Computed values

rev-vdW-DF2 run on atomic fluorine adsorbed on iridium (211) with fluorine preadsorbed at 12.8 atoms/nm², 1.09 nm² cell finished: shortest interfacial F–Ir bond, adsorbate F to surface Ir = 1.91 Å